## bare θ-TaN(0001), ending in Ta, ordered monolayer of the carboxylic acid C7H6O2 (R-COOH → RCOO* + ½ H2, R = phenyl)
optB88-vdW on rev-vdW-DF2 geometries results
remark: this kind of calculation missed its lab check; at one density or more, a carboxylate has bent over, and binds through its carbon too; at one density or more, a packing with broken molecules is lower, so the layer may not last; at one density or more, a ring has leant over, and binds through its carbons
packing density with the lowest energy per molecule among 3.36, 3.84 and 4.48: 3.84 molecules/nm²